crystal  system  theory  remark  result
clean (100)-oriented TiN surface  surface Ti atom (bonded to 5 N, and to C of the adsorbate; 0.2 Å above the adsorbate-free surface's top heavy atom) beside the adsorbed product of the step InMe3 → InMe2* + Me*, at a coverage of 0.86/nm²  RPBE ΔSCF on r²SCAN+rVV10 geometries  its lab check passed, but had no case like this; its calibration, in a metal, may not carry over; the product may have lower forms  binding energy of the Ti 2p3/2 photoemission line (zero at the Fermi level, calibrated using one measured line) 455.07 eV
fluorine-terminated anatase TiO$_2$(101) with 5.2 terminal and 5.2 bridging F atoms per square nanometre  surface Ti atom (bonded to 5 O, and to O of the adsorbate; 2.6 Å below the adsorbate-free surface's top heavy atom) beside reacted MoO2Cl2 (turned into Cl2FMoO2 (with F from the slab, on F and Ti)), at a coverage of 0.86/nm²  r²SCAN ΔSCF on r²SCAN+rVV10 geometries  its lab check passed, but had no case like this; its calibration, in a metal, may not carry over; other products may be lower; functionals disagree widely; less sure for a transition metal in a compound  binding energy E$_b$ of the titanium 2p3/2 level with respect to the vacuum level of the surface without adsorbates (calibrated to one measured line) 465.26 eV
bare Ti(0001)  surface Ti atom (bonded to 9 Ti, and to Cl and Hf of the adsorbate; 0.1 Å above the adsorbate-free surface's top heavy atom; one of 4 alike) beside reacted HfCl4 (split into Cl2Hf (on Ti) and 2 × Cl (on Ti)), coverage 0.84 per nm²  RPBE ΔSCF on r²SCAN+rVV10 geometries  its lab check passed, but had no case like this; other products may be lower  binding energy of the Ti 2p3/2 photoemission line (zero at the Fermi level, calibrated using one measured line) 453.73 eV; Ti 2p3/2 binding energy shift relative to the substrate peak 0.00 eV